{"compound": "orthorhombic TiGaBa2S5", "space_group": "#36", "method": "r2SCAN+rVV10", "energy offset ΔE to the next same-spin valence band [eV]": 1.56}
{"compound": "KLiPu2O4", "space_group": "Cmcm", "method": "r2SCAN", "Pu spin moment magnitude (with SOC) [μB]": 4.13}
{"compound": "tetragonal Cu2La4O", "space_group": "#139", "method": "r2SCAN", "ε″ (interband, 0.5 eV)": 41, "ε″ (interband, 0.75 eV)": 35, "ε″ (interband, 1 eV)": 30, "ε″ (interband, 1.25 eV)": 22, "ε″ (interband, 1.5 eV)": 18, "ε″ (interband, 2 eV)": 17}
{"compound": "Ti8Co2Bi", "space_group": "C2/m", "method": "r2SCAN", "3d-projected electron count per Ti site in the occupied bands": 3.0, "Ti 3d-band center vs. EF (occupied states) [eV]": -1.59, "3d-projected electron count per Co site in the occupied bands": 7.9, "Co 3d-band center vs. EF (occupied states) [eV]": -2.30, "6s-projected electron count per Bi site in the occupied bands": 1.7, "Bi 6s-band center vs. EF (occupied states) [eV]": -12.00}
{"compound": "monoclinic Nb2K3S11", "space_group": "#15", "method": "r2SCAN+SOC", "valence-band spin-splitting energy [meV]": 0.00, "VB spin-splitting coefficient α [eV Å]": 0.00, "CB spin splitting [meV]": 0.00, "spin-splitting coefficient α for conduction electrons [eV Å]": 0.00}
{"compound": "monoclinic CoMnCaAs2", "space_group": "#8", "method": "r2SCAN", "remark": "metallic, and in good metals electrons carry most of the heat", "ratio of bulk to shear moduli (K/G)": 2.26, "speed of longitudinal sound waves [km s⁻¹]": 4.21, "shear sound velocity [km s⁻¹]": 2.22, "mean sound speed [km s⁻¹]": 2.49, "TD [K]": 272, "κ_min [W/mK]": 0.65}
{"compound": "tetragonal InZn2Ir4Ti", "space_group": "#123", "method": "r2SCAN", "compression modulus [GPa]": 229}
{"compound": "monoclinic Pu2NpLi3Te6", "space_group": "#12", "method": "r2SCAN+rVV10 shifted to the HSE06 gap", "calculated absorption onset relative to the band gap [eV]": 0.74, "optical absorption edge at 10 μm⁻¹ (direct transitions only) [eV]": 1.94, "direct absorption coefficient at 589 nm [per μm]": 17, "maximum theoretical PV efficiency for a 0.5-micrometer-thick absorber (direct absorption only) [%]": 14.7}
{"compound": "triclinic VYSe4", "space_group": "#2", "method": "HSE06", "calculated band-gap energy [eV]": 1.8}
{"compound": "NiPt2Au", "space_group": "R-3m", "method": "r2SCAN", "formation enthalpy [eV per atom]": -0.1}
{"compound": "monoclinic VBaSe3", "space_group": "#11", "method": "r2SCAN+rVV10", "formation enthalpy [eV per atom]": -1.5}
{"compound": "hexagonal cobalt ditelluride (CoTe2)", "space_group": "#186", "method": "r2SCAN+rVV10", "shortest Co–Te distance [angstrom]": 2.53}
{"compound": "tetragonal Pd6YGe", "space_group": "#123", "method": "r2SCAN", "mean net atomic charge of Y from Bader analysis [e]": 1.74, "mean net atomic charge of Pd from Bader analysis [e]": -0.37, "mean net atomic charge of Ge from Bader analysis [e]": 0.50}
{"compound": "tetragonal AuPdZr", "space_group": "#107", "method": "r2SCAN", "elastic stiffness C11 [GPa]": 208, "elastic stiffness C12 [GPa]": 157, "elastic stiffness C13 [GPa]": 117, "elastic stiffness C33 [GPa]": 299, "elastic stiffness C44 [GPa]": 63.3, "elastic stiffness C66 [GPa]": 107}
{"compound": "trigonal Pu3ICl7", "space_group": "#156", "method": "r2SCAN+rVV10", "D(EF) [per eV per atom]": 0.72}
{"compound": "cubic TaTi3C4", "space_group": "#221", "method": "r2SCAN", "mean Bader basin volume V_Bader of Ti [Å3]": 7.8, "mean Bader basin volume V_Bader of Ta [Å3]": 10.4, "mean Bader basin volume V_Bader of C [Å3]": 12.3}